Calculated properties

Compound	Space group	Method	Shear modulus G [GPa]	Modulus of elasticity in tension [GPa]	Poisson's ratio	Theoretical density [g/cm^3]	Incompressibility K [GPa]	Universal anisotropy
tetragonal LaRhPdGe2	No. 129	r2SCAN	32.1	88.9	0.38	8.58	128	2.4
rhombohedral Sc4CoRh2	No. 166	r2SCAN	38.6	103	0.33	5.77	102	1.0
tetragonal Ca4Sb2Te	No. 122	r2SCAN+rVV10	26.7	66.2	0.24	4.20	42.4	0.17
trigonal Ti3VGa2	No. 164	r2SCAN	77.4	193	0.24	5.95	125	0.29
triclinic PbZnBP2O9	No. 2	r2SCAN	26.9	70.0	0.30	4.80	49.7	2.7
Mo4ZnAlC2	P-6m2	r2SCAN	119	299	0.25	7.86	201	0.26
orthorhombic YbAgGa2	No. 62	r2SCAN	43.5	110	0.26	9.11	75.7	0.13
cubic Pt3Ga7	No. 229	r2SCAN	55.4	145	0.31	10.5	129	0.12
Sc4AgGa12	Im-3m	r2SCAN	39.9	104	0.30	6.32	86.0	0.00
Ba4PdZn3	Pmm2	r2SCAN	6.7	18.1	0.35	5.11	17.8	1.9
hexagonal Mn6Ge2P	No. 189	r2SCAN	82.6	209	0.26	7.00	145	0.34
tetragonal LaNi3Ga4	No. 123	r2SCAN	35.1	95.1	0.36	7.55	110	1.5